Within CCSD(T) embedded in RPA+, B migration by the interstitial mechanism in Y2O3 (bixbyite, charge +3) (remark: this method missed its lab check) is found to have a 3D migration barrier of 2.28 eV. Within DFT-r2SCAN, a chemically disordered alloy of V$_{0.75}$Lu$_{0.25}$B$_2$ (P6/mmm) is found to have a volume per atom of 8.5 Å3/atom. Within DFT-HSE06, the (11-1) surface of Cu2HgSiTeS3 (Cm) (ending in half a plane of Hg over S, from the bulk band edges) is found to have an ionisation energy of 5.29 eV. The (101) surface of Sr2CuO2(CO3) (I4/m) (ending in O over 2 Sr, O and O3C, from the bulk band edges) was studied in DFT-r2SCAN, where its CBM depth below vacuum equals 2.85 eV. An O vacancy (V$_{O}$) in Ag$_{10}$Si$_4$O$_{13}$ (P-1) (2i, frac. coords. 0.02 0.79 0.12, atomic μ fixed by the host's decomposition phases) was studied in r²SCAN with HSE06 band edges (remark: further charges may be stable), where its defect formation energy ΔH$_D$,q (q = 0, E$_F$ = E$_V$) equals 3.00 eV. Within DFT-HSE06, a Si vacancy next to Zr incorporated on the Si sublattice (V$_{Si}$–Zr$_{Si}$) in low quartz (SiO$_2$) (remark: Zr_Si–v_Si can rearrange into a lower defect) is found to have a binding energy E$_b$ (positive = bound) for Fermi level in the middle of the gap of 3.82 eV and a binding energy E$_b$ (positive = bound) for neutral pair from neutral constituents of 2.50 eV. The (211) face of Er$_5$Mg$_{24}$ (I-43m) (terminated by 2 Mg over Er$_2$Mg$_2$) was studied in DFT-r2SCAN, where its work function Φ equals 3.40 eV. The (100) surface of TbIrSi3 (I4mm) (ending in TbIrSi3 over TbIrSi3) was studied in DFT-r2SCAN, where its isotropic surface stress f (tensile positive) equals 2.7 N/m.